SCBO (I-42m) / r²SCAN / max. atomic moment 0.65 Bohr magnetons / saturation magnetization 0.00 T / lowest energy among non-FM spin configurations, referenced to FM -16 meV per magnetic atom
V2Cr3O10 (P42/mnm) / r²SCAN+U / magnetization M 0.5 μB per atom
Fe5Na3O9 (P21) / r²SCAN+U / magnetization M 0.0 μB per atom
FeNiCs2O4 (I-4) / r²SCAN+U / max. atomic moment 3.81 Bohr magnetons / saturation magnetization 0.64 T
BeMn2Li3P3 (Cm), transition: Curie / r²SCAN+rVV10 fit to orders, Monte Carlo / T_C from J_ij fitted to energies of spin configurations 577 K
CsRb2Bi (Fm-3m) / r²SCAN+rVV10 / cell volume per atom 45 A^3/atom
AlCdKAs2 (I-4m2) / r²SCAN / magnetization M 0.0 μB per atom
Be2Li2O3 (Pnnm) / r²SCAN / shear modulus G 89.9 GPa / E 226 GPa
manganese monoxide (Fm-3m) / r²SCAN+U / magnetization M 0.5 μB per atom
NiEr3Si5 (P-62m) / r²SCAN / cell volume per atom 17 A^3/atom
PbLiF3 (Pnma) / r²SCAN+rVV10 / magnetization M 0.0 μB per atom
VFeSb (P63/mmc) / GGA-PBEsol / D_calc 8.92 g/cc / density of states at the Fermi energy 1.24 per eV per atom
MoMnO3F3 (P1) / r²SCAN+U / ΔH_f -2.3 eV atom⁻¹
lithium tetrafluoroaurate (P4/mcc) / DD-r²SCANH with spin-orbit coupling / calculated band gap 7.7 eV
tungsten diiodide dioxide (C2/c) / HSE06+D3 / calculated band gap 0.7 eV
potassium hexachlorotechnetate (P-3m1) / r²SCAN+rVV10 / ΔH_f -1.7 eV atom⁻¹
Sr3Cs2Si8 (R-3m) / HSE / calculated minimum direct energy gap 1.63 eV
Sn2SeS3 (Pm) / r²SCAN+rVV10 / cell volume per atom 24 A^3/atom
YKCs2Br6 (P21/c) / HSE / calculated band gap 5.8 eV
Gd2LiRbS4 (Cmcm) / r²SCAN+rVV10 / magnetization M 0.0 μB per atom
Mg2SrAs2 (P-3m1) / r²SCAN+rVV10 / ΔH_f -1.2 eV atom⁻¹
HfZnLu2O6 (P21) / r²SCANh / ΔH_f -3.4 eV atom⁻¹
CuPt4Co3 (I4/mmm) / r²SCAN (remark: the magnetic order is undecided) / magnetization M 1.0 μB per atom
ScMnSr2O6 (Fm-3m) / r²SCAN / cell volume per atom 12 A^3/atom